DFT results

LuInSc₂Tl₄Se₈ (C2/m) / PET-OMat-S (machine-learned potential) / shear modulus (Hill average) 21.55 GPa / Young's modulus (Hill average) 55.06 GPa / highest zone-centre vibration of the computed cell 218.8 cm⁻¹ / energy of mixing from LuScTl2Se4 and InScTl2Se4 in the P2/m structure 5.228 meV/atom / Poisson's ratio (Hill average) 0.278 / longitudinal speed of sound in a polycrystal 3.189 km/s
RuCu₃S₄ (I4̄2m), Cu_Ru[0] defect, 32 atoms/cell / PBEsol / density of states within about 0.4 eV of the Fermi level 0.573 states/eV per atom
IrCoGe₄ (101) (P4/mmm), film thickness 13.3 Å / PBEsol / density of states within about 0.2 eV of the Fermi level 0.479 states/eV per atom
In₆AlSb₇ (Imm2), Al_Sb[0] defect (site 4 of 4), 28-atom simulation cell, with respect to the elemental phases / r²SCAN (remark: doubtful) / defect formation energy 2.20 eV